Simulation summary

* WLiNaO4 in I-4, on the lattice of NaLiCrO4: DD-RSH-CAM theoretical minimum direct band gap 9.514 eV
* KBrF2 in R-3m: vdW-DF-cx m_h* (harmonic average over directions) 2.445 m_e, elastic tensor component C11 23.59 GPa, elastic tensor component C12 12.09 GPa, elastic tensor component C13 16.47 GPa, elastic tensor component C33 33.92 GPa